First-principles data

* Zn$_6$S$_2$Se$_3$Te (P-4m2), neutral $\mathrm{V_{S}}$ center, vs. pure elements, 24 atoms/cell: r²SCAN+D4+SOC (remark: doubtful: it includes the strain energy of another functional's geometry) ΔE$_f$ 3.98 eV
* ordered CuIn$_{0.5}$Al$_{0.5}$Te$_2$ (I-42m), $\mathrm{Ag_{Cu}}$ center, Ag doping level: 25%: HSE calculated max. energy gap near E$_F$ 1.078 eV, calculated E$_{gap}$ (HOMO-LUMO) 1.078 eV
* GeSi$_5$ (P6$_3$mc): HSE calculated max. energy gap near E$_F$ 0.971 eV, calculated E$_{gap}$ (HOMO-LUMO) 0.971 eV
* In$_2$Al (C2/c), (001) slab, 11.1 Å thick layer: r²SCAN surface energy per unit area 0.50 J/m²